DFT results

- Mo diffusion along the Σ = 9 (114)[1-10] symmetric tilt boundary in body-centered cubic W: PBEsol (remark: the same calculation in r2SCAN missed its lab check) relative energy of substitutional Mo, referenced to the most stable Mo state there 0.00 eV, relative energy of the substitutional Mo–vacancy pair on W sites, referenced to the most stable Mo state there 2.08 eV, relative energy of the Mo interstitial or interstitialcy, referenced to the most stable Mo state there 1.77 eV
- boundary diffusion of Mo along the commensurate (coincidence) Rh(111)/3C-SiC(111) interface, Si termination, matched at 4:3 surface cells, rotated by 30°, SiC strained by 0.7% and 0.7%: PBEsol (remark: the same calculation in r2SCAN missed its lab check; an idealized interface) relative energy of substitutional Mo, referenced to the most stable Mo state there 0.00 eV, relative energy of the substitutional Mo–vacancy pair on Rh sites, referenced to the most stable Mo state there 1.49 eV